{"compound": "baddeleyite-type hafnium dioxide", "system": "tungsten at an interstitial site, overall spin moment 1 μB when the defect charge is +5, 0 μB when it is +4", "method": "HSE06", "remark": "the spin is unsure; an unsure charge correction; such values missed their lab check", "reorganisation energy λ for q = +5, starting at the q = +4 equilibrium geometry [eV]": 0.83, "dimensionless Huang–Rhys coupling constant S for the defect relaxing in charge state +5 from its charge +4 geometry": 19, "effective vibrational energy ħΩ of the charge +5 state along the +5/+4 configuration coordinate [meV]": 36, "reorganisation energy λ for q = +4, starting at the q = +5 equilibrium geometry [eV]": 0.85, "dimensionless Huang–Rhys coupling constant S for the defect relaxing in charge state +4 from its charge +5 geometry": 19, "effective vibrational energy ħΩ of the charge +4 state along the +5/+4 configuration coordinate [meV]": 36}
{"compound": "Ni(PF3)4(ads) → Ni(PF3)3(ads) + PF3(ads) on NiAl(110) (Al/Ni termination, Al precoverage 12.2 nm⁻²)", "system": "surface cell area 1.64 nm²", "method": "harmonic transition-state theory on RPBE//rev-vdW-DF2", "remark": "may be too fast, as any rise to the separated fragments isn't counted", "log10 of the probability of reaction per surface impingement from the gas at 300 °C": -20.2}
{"compound": "bare α-Al2O3(0001) slab", "system": "band of the antisymmetric C-H stretch of CH3 bonded to N (the lower in wavenumber of 2 such; 2 modes per cell) at the reacting site after the step SiMe2(NMe2)2 → SiMe2(NMe2)* + NMe2*, cell area 1.4 nm²", "method": "r²SCAN+rVV10", "remark": "not checked against measurements; other bonds also changed, which the equation doesn't show; the product may have lower forms", "out-of-plane IR intensity per cell [km/mol]": 7.8}
{"compound": "parallel bilayer of H-WTe2 on SnS2 in AbC CaC stacking", "system": "bottom-up stacking notation, uppercase anions, strained into a commensurate 1×1 cell", "method": "optB86b-vdW", "remark": "not checked against measurements; rough, as the gap is nearly or fully closed", "out-of-plane potential difference (top minus bottom, in vacuum) [mV]": 385.9}
{"compound": "(0001) surface of β-Si3N4 with NH2 and NH coverages of 6.0 and 6.0 nm⁻²", "system": "Zr atom (in a molecule with no bond to the surface; bonded to 4 N) of intact adsorbed Zr(NMe2)4, 0.67 nm⁻² coverage", "method": "r²SCAN+rVV10", "shortest Zr-N bond distance [angstrom]": 2.05, "longest Zr–N bond length [angstrom]": 2.07, "vertical position with respect to the top non-H surface atom prior to adsorption [angstrom]": 3.6}
{"compound": "In-Zn-O in the amorphous phase (In:Zn at. ratio 1:1)", "system": "O atom (bonded to 2 In and 2 Zn; 3.08 Å from the defect) at an O vacancy (charge +2; the missing O was bonded to 3 In and 1 Zn; nearest metals In at 2.0 Å, Zn at 2.2 Å, In at 2.4 Å, In at 2.5 Å and In at 3.5 Å)", "method": "HSE06 on r²SCAN geometries", "remark": "such values missed their lab check; a learned potential made the glass", "¹⁷O quadrupolar coupling constant C_Q [MHz]": 3.68}
{"compound": "In-Ga-O in the amorphous phase (In:Ga at. ratio 1:2)", "system": "O atom (bonded to 3 Ga; 3.24 Å from the defect) at an O vacancy with one H 3.6 Å away (charge -1; as H on metal; the missing O was bonded to 1 In and 2 Ga; the metals nearest to the vacant site are In at 1.5 Å, Ga at 1.7 Å, In at 2.5 Å, Ga at 3.0 Å and Ga at 3.3 Å)", "method": "LAK on r²SCAN geometries", "remark": "such values missed their lab check; a learned potential made the glass; metals trap two of the electrons, and in HSE06 such forms are almost never as stable as charge +1", "¹⁷O quadrupolar coupling constant C_Q [MHz]": 5.79}
{"compound": "reaction Ru(PhEt)(chd)* → Ru(PhEt)* + chd* on Ru(0001) precovered with 3.8 NH per nm²", "system": "1.59 nm² cell, PhEt: ethylbenzene, chd: 1,3-cyclohexadiene", "method": "harmonic transition-state theory on r²SCAN+rVV10//rev-vdW-DF2", "remark": "the same calculation in rev-vdW-DF2 missed its lab check on clean surfaces' barriers; the path may rise further; only an estimate, as no saddle converged; may be too fast, as any rise to the separated fragments isn't counted", "200 °C forward rate constant, log10(k/s⁻¹)": -7.5, "300 °C forward rate constant, log10(k/s⁻¹)": -4.1, "400 °C forward rate constant, log10(k/s⁻¹)": -1.8, "log10 of the reactive sticking probability at 300 °C, assuming no blocking by the layer": -6.9}
{"compound": "Cr adatom on freestanding pristine 1H-WSe2 monolayer, biaxially stretched by 4%", "system": "relaxed adsorption geometry", "method": "r²SCAN+rVV10", "remark": "the spin state depends on the k-mesh", "Hirshfeld magnetic moment of Cr [μB]": 4.38, "N↑ − N↓ [μB]": 4}
{"compound": "surface step SiH3N(CH3)2* → N(CH3)2* + SiH3* on Si-terminated tetragonal MoSi2(112) with a preadsorbed CO coverage of 8.1 nm⁻²", "system": "surface cell area 1.24 nm²", "method": "optB88-vdW//rev-vdW-DF2", "remark": "the same calculation in rev-vdW-DF2 missed its lab check on clean surfaces' barriers; the layer has a lower arrangement that the search missed; the surface itself rearranges; counts from the reactant's rearranged layer; the top may be too high, as its layer is in a higher form than the reactant's; may include a further rebuilding of the surface; it binds differently on the clean surface", "transition-state energy relative to that on the clean surface, both referenced to the gas phase [eV]": 3.03}
{"compound": "nitrogen vacancy (V_N) in the vicinity of the Si2N2O/Si(001) interface", "system": "in the silicon, 0.2 Å away from interface 1", "method": "r²SCAN", "remark": "one site in one model; the same calculation in HSE06 missed its lab check", "defect level (0/-1) above E_V of silicon [eV]": 0.53}
{"compound": "In-Zn-O in the amorphous phase (In:Zn at. ratio 1:2)", "system": "O atom (bonded to 4 Zn; 3.62 Å from the defect) at interstitial H (charge -1; as H on metal; nearest metals Zn at 1.7 Å, Zn at 2.0 Å, In at 2.0 Å, In at 2.8 Å and Zn at 3.3 Å)", "method": "r²SCAN", "remark": "not checked against measurements; a learned potential made the glass; it may ionize in a larger cell; usually not the lowest form at this charge; without the cell's charged background, about 0.2 eV higher per unit of positive charge; with the core hole its sign may differ", "initial-state O 1s core-level binding energy shift relative to the O average in the defect-free film [eV]": 0.15, "ΔE_B(O 1s, initial state) with respect to the same site in the defect-free cell [eV]": -0.04}
{"compound": "t-phase Hf0.5Zr0.5O2 (space group P42/nmc) with 9.38 cation% Al and 9.38 cation% V", "system": "zero pressure, one Hf13Zr13Al3V3O64 SQS", "method": "r²SCAN+rVV10", "remark": "the tetragonal cell is distorted, and is tetragonal only on average", "mean atomic charge of Al from Bader analysis [e]": 2.59, "mean atomic charge of Hf from Bader analysis [e]": 2.73, "mean atomic charge of Zr from Bader analysis [e]": 2.69, "mean atomic charge of V from Bader analysis [e]": 2.36, "mean atomic charge of O from Bader analysis [e]": -1.33}
{"compound": "BaSnO3 (barium metastannate)", "space_group": "Pm-3m, No. 221", "system": "cubic perovskite, uniaxial tensile stress along [100], all other stress components zero", "method": "PBEsol", "remark": "past the first instability in r2SCAN", "tensile Cauchy stress σ at a strain of 22.5% [GPa]": 19.7, "tensile Cauchy stress σ at a strain of 25% [GPa]": 19.6, "tensile Cauchy stress σ at a strain of 27.5% [GPa]": 19.3, "tensile Cauchy stress σ at a strain of 30% [GPa]": 18.9}
{"compound": "rutile tin(IV) oxide", "system": "defect pair of fluorine incorporated on the oxygen sublattice and nitrogen incorporated on the oxygen sublattice, charge +1, spin 1/2, about C2v symmetry, nucleus: F with 3 Sn at 2.16 to 2.24 Å, part of the defect, 2.66 Å from the atom with the most spin", "method": "r²SCAN on HSE06 geometries", "remark": "in a test radical the isotropic part was over 25% off the all-electron value", "a_iso(¹⁹F) [MHz]": -34.4, "anisotropic ¹⁹F hyperfine constant b (A∥ = a + 2b) [MHz]": 3.57}
{"compound": "F on O's site in amorphous In-Ga-Zn oxide (In:Ga:Zn = 5:1:6)", "system": "charge +1, as a fluoride ion, with F bonded to In at 2.08 Å, In at 2.08 Å", "method": "r²SCAN", "remark": "a learned potential made the glass", "largest harmonic vibrational wavenumber with only the defect atoms free to move [cm⁻¹]": 512, "net charge on that F (Bader partitioning) [e]": -0.79}